- Hf₂Sc₅CsS₁₂ (C2/m): r²SCAN+rVV10 magnetization M 0.00 Bohr magnetons per atom
- Pt₂Gd₄N (Fd-3m), interstitial helium atom: DFT-r2SCAN (remark: in a cell of 28 atoms) single-atom helium binding energy in the host -1.79 eV, relaxation volume Ω_rel of an interstitial helium atom 1.3 Å3
- α-AgSO₄ (C2/c): DFT-HSE06 calculated E_gap 1.86 eV
- Ga₇Pd₁₆Zr₆ (Fm-3m), interstitial carbon atom: DFT-r2SCAN single-atom carbon binding energy in the host 1.52 eV, relaxation volume Ω_rel of an interstitial carbon atom -1.4 Å3, net cell magnetic moment change ΔM for one added C atom 0.00 Bohr magnetons
- Ag₂Y₅(100) surface (C2/c): DFT-r2SCAN E_vac − EF 3.15 eV
- Ba2CePtO6 (Fm-3m): r²SCAN+U heat of formation -2.71 eV/atom
- Hf₂CaSrO₆ (R-3): DFT-r2SCAN heat of formation -3.59 eV/atom
- MgBa₂O₂F₂ (I4/mmm): DFT-r2SCAN heat of formation -3.39 eV/atom
- La8Ni2RuCu (Pm), (010) surface: DFT-r2SCAN (remark: on the La4NiRu side of (010), C next to La, H to La and Ni) DFT-r2SCAN reaction barrier for CH₄ dissociation starting from the free molecule and clean surface 0.70 eV, energy barrier for CH₄ dissociation from the molecularly adsorbed state (r²SCAN) 0.82 eV, r2SCAN transition-state energy for CH₄ dissociation 0.70 eV, r2SCAN final-state (FS) energy of CH₄ split into neighbouring adsorbates -0.78 eV
- Al₂₄Ge₅TcO₄₈ (P2/m): PBE0 (remark: the magnetic order is undecided) magnetization M 0.04 Bohr magnetons per atom
- B₅Se₂S₃ (R-3m), interstitial hydrogen atom: the study of a defect (r²SCAN+rVV10, against HSE06's band edges) defect formation energy for a midgap Fermi level, minimized over the allowed atomic chemical potentials 2.68 eV
- LiGeSi3As4 (Pbam): r²SCAN+rVV10 bulk modulus K 35 GPa